r²SCAN gives tetragonal MgFe2RuC (P4/mmm) an unscreened plasma frequency of 2.07 eV, a √⟨v_F²⟩ of 2.56 ×10⁵ m/s, an electrical resistivity times electron MFP of 31.6 ×10⁻¹⁶ Ω m², a minimum plasma frequency of 2.04 eV, a maximum Drude plasma frequency of 2.08 eV and a ρ × λ (best axis) of 31.3 ×10⁻¹⁶ Ω m².
r²SCAN predicts that tetragonal Mg3Pd12Bi (P4/mmm) has a R at λ = 450 nm of 62 %, a R at λ = 550 nm of 61 %, a R at λ = 633 nm of 61 % and a R at λ = 650 nm of 61 %.